First-principles data

orthorhombic TiBrCl2 (Amm2); r2SCAN+U+rVV10; mean Bader basin volume V_Bader of Ti: 9.4 Å3; mean Bader basin volume V_Bader of Br: 34.5 Å3; mean Bader basin volume V_Bader of Cl: 30.3 Å3
BaPbSn2Cl8 (P-1); r2SCAN+rVV10; mean Bader basin volume V_Bader of Ba: 28.2 Å3; mean Bader basin volume V_Bader of Pb: 24.8 Å3; mean Bader basin volume V_Bader of Sn: 25.6 Å3; mean Bader basin volume V_Bader of Cl: 34.0 Å3
NiRh6Pt (C2/m); r²SCAN; mean Bader basin volume V_Bader of Ni: 10.4 Å3; mean Bader basin volume V_Bader of Rh: 13.8 Å3; mean Bader basin volume V_Bader of Pt: 15.6 Å3
Cu6Au5Si (Immm); r²SCAN; mean Bader basin volume V_Bader of Cu: 11.0 Å3; mean Bader basin volume V_Bader of Au: 18.2 Å3; mean Bader basin volume V_Bader of Si: 13.3 Å3
monoclinic RhSe4 (P21/c); r2SCAN+rVV10; mean Bader basin volume V_Bader of Rh: 15.2 Å3; mean Bader basin volume V_Bader of Se: 23.9 Å3
trigonal CaAl12Si4O27 (P-3); r²SCAN; mean Bader basin volume V_Bader of Ca: 12.2 Å3; mean Bader basin volume V_Bader of Al: 3.2 Å3; mean Bader basin volume V_Bader of Si: 2.6 Å3; mean Bader basin volume V_Bader of O: 12.2 Å3
monoclinic CaPdSn4 (P21/m); r²SCAN; mean Bader basin volume V_Bader of Ca: 15.7 Å3; mean Bader basin volume V_Bader of Pd: 21.7 Å3; mean Bader basin volume V_Bader of Sn: 28.2 Å3
C9H16O3 (P21); r2SCAN+rVV10; mean Bader basin volume V_Bader of C: 7.7 Å3; mean Bader basin volume V_Bader of H: 6.4 Å3; mean Bader basin volume V_Bader of O: 15.4 Å3
Sc5Pd9Si7 (P-6); r²SCAN; mean Bader basin volume V_Bader of Sc: 11.0 Å3; mean Bader basin volume V_Bader of Pd: 19.1 Å3; mean Bader basin volume V_Bader of Si: 15.3 Å3
hexagonal CaAl2 (P63/mmc); r²SCAN; mean Bader basin volume V_Bader of Ca: 14.3 Å3; mean Bader basin volume V_Bader of Al: 26.8 Å3
RbKNiH6 (P3m1); r2SCAN+rVV10; mean Bader basin volume V_Bader of Rb: 27.4 Å3; mean Bader basin volume V_Bader of K: 21.7 Å3; mean Bader basin volume V_Bader of Ni: 11.8 Å3; mean Bader basin volume V_Bader of H: 10.3 Å3
monoclinic TlBrCl4 (C2/c); r2SCAN+rVV10; mean Bader basin volume V_Bader of Tl: 17.8 Å3; mean Bader basin volume V_Bader of Br: 33.6 Å3; mean Bader basin volume V_Bader of Cl: 30.6 Å3
monoclinic Ba2NpTaO6 (C2/m); r2SCAN+U; mean Bader basin volume V_Bader of Ba: 23.4 Å3; mean Bader basin volume V_Bader of Np: 17.9 Å3; mean Bader basin volume V_Bader of Ta: 9.0 Å3; mean Bader basin volume V_Bader of O: 14.2 Å3
Mn2Pd9Sb (P4/mmm); r²SCAN; mean Bader basin volume V_Bader of Mn: 11.0 Å3; mean Bader basin volume V_Bader of Pd: 16.1 Å3; mean Bader basin volume V_Bader of Sb: 16.7 Å3
orthorhombic ScSe3 (Cmcm); r2SCAN+rVV10; mean Bader basin volume V_Bader of Sc: 10.8 Å3; mean Bader basin volume V_Bader of Se: 24.5 Å3
triclinic CuPH2Se4 (P1); r²SCAN; mean Bader basin volume V_Bader of Cu: 15.7 Å3; mean Bader basin volume V_Bader of P: 15.9 Å3; mean Bader basin volume V_Bader of H: 6.6 Å3; mean Bader basin volume V_Bader of Se: 30.9 Å3